crystal  case  theory  remark  effective CN in cation plane 1, counted from the surface of higher vacuum energy  effective CN in cation plane 2, counted from the surface of higher vacuum energy  effective CN in cation plane 3, counted from the surface of higher vacuum energy  effective CN in cation plane 4, counted from the surface of higher vacuum energy  effective CN in cation plane 5, counted from the surface of higher vacuum energy  effective CN in cation plane 6, counted from the surface of higher vacuum energy
vacuum-separated ZrO$_2$ (100) slab containing 6 cation planes and constructed from the non-centrosymmetric orthorhombic structure (space group Pca2_1)  bulk P along [001], H$_2$O surface density of 3 per 26 Å² on each of the two faces  r2SCAN+rVV10  not checked against measurements; some molecules are loosely bound and turn easily; sensitive to the arrangement of H  6.8  6.8  6.8  6.8  6.8  6.8
free-standing (112) slab of tetragonal (P42/nmc) HfO$_2$ with 8 cation layers  orientation given for a 3.6 × 3.6 × 5.2 Å bulk cell, top and bottom each with 2 × (O exchanged for 2 F) per 36 Å²  r2SCAN+rVV10  not checked against measurements; it may have no barrier to the lower form; only metastable  5.3  6.6  6.1  6.3  6.3  6.1